First-principles data

A neutral Se vacancy (site 3 of 3) in trigonal Zr2TiSe6 (P-3m1, no. 164) (36-atom host supercell, chemical potentials taken from the elemental phases) was studied in rVV10, where its formation enthalpy equals 3.31 eV.
A neutral Y vacancy in trigonal Y3ZnGa3Ge2 (P31m, no. 157) (27-atom host supercell, chemical potentials taken from the elemental phases) was studied in SevenNet-l3i5 (machine-learned potential), where its formation enthalpy equals 2.44 eV.
A neutral Mn interstitial in Ca5MnSe6 (C2/m) (36-atom cell, from the pure elements) was studied in DFT (LDA) (remark: doubtful: it includes the strain energy of another functional's geometry), where its formation enthalpy equals 2.24 eV.
Neutral antisite Ge on the Sn sublattice in orthorhombic SnSi3C2Ge2 (Fmm2, no. 42) (32-atom host supercell, chemical potentials taken from the elemental phases) was studied in rev-vdW-DF2 (remark: doubtful: it includes the strain energy of another functional's geometry), where its formation enthalpy equals -0.55 eV.
A neutral Nb vacancy (site 1 of 3) in monoclinic TaNb2C3 (C2/m, no. 12) (36-atom host supercell, chemical potentials taken from the elemental phases) was studied in PET-OMat-S (machine-learned potential), where its formation enthalpy equals 3.73 eV.
Neutral antisite S on the Ge sublattice in rhombohedral Y8Ge3PS4 (R-3m, no. 166) (32-atom host supercell, chemical potentials taken from the elemental phases) was studied in DFT-PBEsol, where its formation enthalpy equals -2.69 eV.
A neutral Cu vacancy (3-fold site) in Sr3Cu4As4 (P-3m1) (33-atom cell, from the pure elements) was studied in DFT-PBEsol, where its formation enthalpy equals 0.65 eV.
Neutral antisite Ni on the Ga sublattice in cubic MgRuNiGa (F-43m, no. 216) (32-atom host supercell, chemical potentials taken from the elemental phases) was studied in DFT-PBEsol (remark: doubtful), where its formation enthalpy equals 1.86 eV.
A neutral P interstitial in PbBPO5 (P3121) (24-atom cell, from the pure elements) was studied in MACE-MPA-0 (machine-learned potential), where its formation enthalpy equals 3.59 eV.
Within DFT (r2SCAN), a neutral C interstitial in K3HfTa2O9 (P-3m1) (45-atom cell, from the pure elements) (remark: doubtful) is found to have a formation enthalpy of -0.55 eV.
Neutral interstitial O in orthorhombic PbFe2HfO6 (Amm2, no. 38) (30-atom host supercell, chemical potentials taken from the elemental phases) was studied in DFT-PBEsol (remark: not the ground state), where its formation enthalpy equals 0.49 eV.
Within MS1, a neutral Pb vacancy (site 4 of 4) in orthorhombic Pb6Se5Te (Pmmm, no. 47) (24-atom host supercell, chemical potentials taken from the elemental phases) (remark: doubtful: it includes the strain energy of another functional's geometry) is found to have a formation enthalpy of 2.12 eV.